Calculated properties

formula & system & functional & remark & transition-state energy (relative to the separated reactants) [eV] & activation barrier (from the adsorbed state) [eV] & reaction energy (from the separated reactants to the adsorbed products) [eV] & reaction energy (from the separated reactants to the separated products) [eV] \\
\hline
amorphous SiO2 with 4.1 OH per nm² & reaction O-H* + Zr(NMe2)4 → O-Zr(NMe2)3* + HNMe2 (Zr(NMe2)4 = tetrakis(dimethylamido)zirconium) at a full inhibitor layer of bis(dimethylamino)dimethylsilane (bound by SiMe2(NMe2)2 + H* → SiC4H12N* + C2H7N; 2.1 per nm²), 1.45 nm² cell & HSE06-D3(BJ)//r²SCAN+rVV10 & not checked against measurements; one patch of a glass that a learned potential made; the slab has a lower form & -0.08 & 0.69 & -1.12 & -0.80 \\